Calculated properties

formula; space group; system; method; result
hexagonal As1 C1 Ti1 W1; No. 186; -; HSE06; computed energy gap 0.00 eV
cubic Al1 Mn1 Ni1 Ru1; No. 216; -; r²SCAN; bulk modulus B 191 GPa
cubic Al1 Mo1 Pt1 W1; No. 216; on the lattice of WMoNiAl; r²SCAN; "mean distance to the closest neighbouring atom 2.640 angstrom; mean bond length between the Pt site and its 8 nearest neighbours 2.640 angstrom"
cubic Co1 Ge1 Ir1 Mn1; No. 216; at 12 GPa; SevenNet-0 (machine-learned potential); average volume per atom 12.5 Å³/atom